Computed values

[dielectric-dependent range-separated hybrid r2SCAN] Mn on Mo's site beside an adatom of H in free-standing monolayer 2H-MoSe2 (remark: the defect holds the carrier little better than the perfect sheet does; such values missed their lab check): (1-/2-) CTL above the VBM = 2.68 eV, (1-/2-) CTL below the CBM = -0.24 eV, defect level ε(-1/-2) with respect to the vacuum level = -3.31 eV
[DD-RSH-CAM] bixbyite La2O3, W(La), on the 24d site with 6 O neighbours at a mean 2.45 Å (remark: spin-orbit coupling matters here, and is left out; less sure for a partly filled d or f shell; r2SCAN misplaces the host's 4f levels; the host's gap may be too wide): (3+/2+) CTL above the VBM = 4.03 eV, (3+/2+) CTL below the CBM = 2.19 eV, (2+/1+) CTL above the VBM = 4.37 eV, (2+/1+) CTL below the CBM = 1.84 eV, (1+/0) CTL above the VBM = 4.91 eV, (1+/0) CTL below the CBM = 1.31 eV
[HSE06] InGaZnO4 (P2/m), Hf on In's site next to a vacancy of Ga, with its cations ordered, on the In site with 6 O neighbours at a mean 2.19 Å, net spin 1 μB at charge +1 and 2 μB at charge 0, in a metastable form at charge +1 (remark: may be a broken-symmetry spin state; one charge is never the lowest (negative U)): (1+/0) CTL above the VBM = 0.42 eV, (1+/0) CTL below the CBM = 2.60 eV
[HSE06] alpha-quartz SiO2 (P3221), C on O's site next to interstitial Li, net spin 2 μB at charge +1 and 1 μB at charge 0, in a metastable form at charge 0 (remark: the pair isn't bound at some charges): (1+/0) CTL above the VBM = 3.43 eV, (1+/0) CTL below the CBM = 4.39 eV
[HISS] ZnTe (F-43m), interstitial H, net spin 0 μB at charge +1 and 1 μB at charge 0 (remark: one charge is never the lowest (negative U); this method missed its lab check): (1+/0) CTL above the VBM = 1.79 eV, (1+/0) CTL below the CBM = 0.83 eV
[HISS] rutile TiO2 (P42/mnm), Ir on Ti's site, net spin 1 μB at charge 0 and 0 μB at charge -1 (remark: depends on the cell's size; this method missed its lab check): (0/1-) CTL above the VBM = 2.40 eV, (0/1-) CTL below the CBM = 1.75 eV
[r2SCAN] α-Al2O3 (R-3c), Y on Al's site next to Y on Al's site, in its lowest form at each charge (remark: not checked against measurements): (0/1-) CTL above the VBM = 7.03 eV, pressure coefficient of ε(0/-1) − EV = 21 meV/GPa, rate of change with pressure of EC − ET for the (0/-1) level = 28 meV/GPa
[r2SCAN] alpha-GaN, nearest-neighbor Cd(Ga)–Cd(Ga) pair, net spin 1 μB at charge -1 and 0 μB at charge -2 (remark: the pair isn't bound at some charges; this method missed its lab check): (1-/2-) CTL above the VBM = 0.98 eV, (1-/2-) CTL below the CBM = 1.39 eV
[r2SCAN] zinc blende GaAs, nearest-neighbor Si(As)–V(As) pair, net spin 0 μB at charge +2 and 1 μB at charge +1 (remark: one charge is never the lowest (negative U); this method missed its lab check): (2+/1+) CTL above the VBM = 0.18 eV, (2+/1+) CTL below the CBM = 0.78 eV
[G0W0 from r2SCAN + r2SCAN relaxation energies] cubic SrTiO3 (Pm-3m), vanadium incorporated on the Ti sublattice (remark: less sure for a partly filled d or f shell; the host's gap is unsure; not converged with the cell's size; not checked against measurements): (1+/0) CTL above the VBM = 2.13 eV
[r2SCAN] Ag atom dissolved interstitially in amorphous In2O3, mean over cells' lowest sites (remark: not checked against measurements; a learned potential made the glass): (2+/1+) CTL above the VBM = 0.46 eV
[HISS] 4H-SiC (P63mc), Sc on Si's site next to a vacancy of Si, on the quasi-cubic site of Si and the quasi-cubic site of Si, net spin 1 μB at charge 0 and 2 μB at charge -1 (remark: the same atoms are lower as another defect; the spin is unsure; may be a broken-symmetry spin state; this method missed its lab check): (0/1-) CTL above the VBM = 1.48 eV, (0/1-) CTL below the CBM = 2.20 eV
[r2SCAN] zircon-type HfSiO4, Zn(Hf), net spin 1 μB at charge -1 and 0 μB at charge -2 (remark: one charge is never the lowest (negative U); less sure for a partly filled level; this method missed its lab check): (1-/2-) CTL above the VBM = 0.50 eV, (1-/2-) CTL below the CBM = 5.50 eV
[DD-RSH-CAM] cristobalite-like GeSe2 (I-42d), Mn(Ge) (remark: less sure for a partly filled d or f shell; this method missed its lab check): (1+/0) CTL above the VBM = 0.25 eV, (1+/0) CTL below the CBM = 2.60 eV, (0/1-) CTL above the VBM = 0.71 eV, (0/1-) CTL below the CBM = 2.14 eV, (1-/2-) CTL above the VBM = 1.19 eV, (1-/2-) CTL below the CBM = 1.66 eV
[r2SCAN] h-BN (P6_3/mmc), O(N), net spin 0 μB at charge +1 and 1 μB at charge 0 (remark: this method missed its lab check): (1+/0) CTL above the VBM = 4.16 eV, (1+/0) CTL below the CBM = 0.63 eV [observed: BN (h-BN, P63/mmc): defect level below the conduction band 0.6 eV (for O, donor, O on N site); BN (hexagonal, P63/mmc): defect level below the conduction band 0.56 eV (for O, donor, O on N site, temperature-dependent resistivity)]
[DD-RSH-CAM + a hydrogenic model with r2SCAN's band mass] InAlP2 (P-4m2), Se(P) (remark: this method missed its lab check): (1+/0) CTL above the VBM = 2.33 eV, (1+/0) CTL below the CBM = 0.05 eV [observed: Al0.5In0.5P (alloy, F-43m): defect level below the conduction band 72 meV (for Se, donor)]
[HISS] 2H-AlN, nearest-neighbor Zn(Al)–H(i) pair, net spin 0 μB at charge 0 and 1 μB at charge -1, in a metastable form at charge 0 (remark: one charge is never the lowest (negative U); this method missed its lab check): (0/1-) CTL above the VBM = 5.87 eV, (0/1-) CTL below the CBM = 0.74 eV
[HSE06 on r2SCAN geometries] Ge atom dissolved interstitially in amorphous La2O3, mean over cells' lowest sites (remark: not checked against measurements; a learned potential made the glass; this method may prefer other sites): (4+/2+) CTL above the VBM = 2.35 eV
[HISS] HfZrO4 (Pc), Rh on Hf's site, net spin 1 μB at charge -2 and 0 μB at charge -3, in a metastable form at charge -3 (remark: this method missed its lab check): (2-/3-) CTL above the VBM = 5.48 eV, (2-/3-) CTL below the CBM = 1.02 eV
[G0W0 from r2SCAN + r2SCAN relaxation energies] Si2CN4 (Aea2), Mo on C's site (remark: less sure for a partly filled d or f shell; an unsure finite-size correction; the carriers may be the host's own; a charge may not be stable; the host's gap may be too narrow; not converged with the cell's size; not checked against measurements): (2-/3-) CTL above the VBM = 5.63 eV
[r2SCAN] cubic InP (F-43m), nearest-neighbor Be(In)–P(In) pair, in its lowest form at each charge: (0/1-) CTL above the VBM = 1.03 eV, pressure coefficient of ε(0/-1) − EV = 18 meV/GPa, rate of change with pressure of EC − ET for the (0/-1) level = 67 meV/GPa
[r2SCAN+rVV10 + SOC] vanadium on Zr's site in free-standing monolayer ZrNCl (β) (remark: such values missed their lab check): (1+/0) CTL above the VBM = 1.35 eV, (1+/0) CTL below the CBM = 0.84 eV, defect level ε(+1/0) with respect to the vacuum level = -5.60 eV, (0/1-) CTL above the VBM = 1.90 eV, (0/1-) CTL below the CBM = 0.29 eV, defect level ε(0/-1) with respect to the vacuum level = -5.05 eV
[r2SCAN+rVV10 + SOC] Lu substituting for W in free-standing monolayer 2H-WSe2 (remark: such values missed their lab check): (1+/0) CTL above the VBM = -0.29 eV, (1+/0) CTL below the CBM = 1.71 eV, defect level ε(+1/0) with respect to the vacuum level = -5.38 eV, (0/1-) CTL above the VBM = 0.54 eV, (0/1-) CTL below the CBM = 0.87 eV, defect level ε(0/-1) with respect to the vacuum level = -4.54 eV
[HSE06] MgO (Fm-3m), Sc on Mg's site next to a vacancy of Mg, in its lowest form at each charge (remark: not checked against measurements): (1+/0) CTL above the VBM = 0.39 eV, pressure coefficient of ε(+1/0) − EV = -3 meV/GPa, rate of change with pressure of EC − ET for the (+1/0) level = 68 meV/GPa
[HSE06] beta-Si3N4 (P6_3/m), Fe(Si), in its lowest form at each charge (remark: the spin is unsure; not checked against measurements): (0/1-) CTL above the VBM = 0.75 eV, pressure coefficient of ε(0/-1) − EV = 2 meV/GPa, rate of change with pressure of EC − ET for the (0/-1) level = 12 meV/GPa
[DD-RSH-CAM] MgZn3Se4 (P-43m), Fe(Mg), an ordered alloy (remark: less sure for a partly filled d or f shell; this method missed its lab check): (1+/0) CTL above the VBM = 0.83 eV, (1+/0) CTL below the CBM = 2.55 eV
[G0W0 from r2SCAN + r2SCAN relaxation energies] Ga3AlP4 (P-43m), C on Ga's site, an ordered alloy (remark: a charge may not be stable; not converged with the cell's size; not checked against measurements): (1+/0) CTL above the VBM = 1.60 eV, (0/1-) CTL above the VBM = 1.62 eV
[DD-RSH-CAM] cubic Sc2O3 (Ia-3), Si on O's site (remark: the host's gap may be too wide): (4+/3+) CTL above the VBM = 4.61 eV, (4+/3+) CTL below the CBM = 2.67 eV, (3+/0) CTL above the VBM = 4.80 eV, (3+/0) CTL below the CBM = 2.48 eV
[HSEsol] cassiterite (SnO2), nearest-neighbor Ga(Sn)–Nb(Sn) pair, in its lowest form at each charge (remark: not checked against measurements): (1+/0) CTL above the VBM = 0.25 eV, pressure coefficient of ε(+1/0) − EV = -8 meV/GPa, rate of change with pressure of EC − ET for the (+1/0) level = 61 meV/GPa
[DD-RSH-CAM + a hydrogenic model with r2SCAN's band mass] α-SnO, Zn(i) (remark: an unsure finite-size correction; a lower state may be missing; the host's gap may be too wide; this method missed its lab check): (2+/1+) CTL above the VBM = 0.52 eV, (1+/0) CTL above the VBM = 0.55 eV
[DD-r2SCAN] zinc-blende AlAs (F-43m), vanadium (V, which isn't a vacancy) on Al's site, net spin 2 μB at charge 0 and 3 μB at charge -1: (0/1-) CTL above the VBM = 1.76 eV, (0/1-) CTL below the CBM = 0.58 eV
[G0W0 from r2SCAN + r2SCAN+rVV10 relaxation energies] 1T-HfS2 (P-3m1), interstitial N (remark: a lower state may be missing; a charge may not be stable; not converged with the cell's size; not checked against measurements): (1+/0) CTL above the VBM = 0.39 eV, (0/1-) CTL above the VBM = 0.28 eV